In6Ir4La (P-6m2, #187), slab: large / RPBE (remark: +0.30 eV and +0.45 eV on other faces) / difference in energy of adsorption (N minus O) at the GGA-RPBE level 0.854 eV